Simulation summary

r2SCAN+rVV10 predicts that Cs3NaPt2(CN)8·3H2O in C2/c, monoclinic has an atomic volume of 15.7 Å³ per atom. r2SCAN+U predicts that Ti3NbV2(PO4)6 in R3, rhombohedral has an EFG Vzz (Nb) of -2.39 ×10²¹ V/m², a Nb-site field-gradient asymmetry parameter of 0.01, a magnitude of CQ(Nb) of 18.5 MHz and a highest zero-field quadrupole resonance frequency of the Nb nuclei of 3.08 MHz.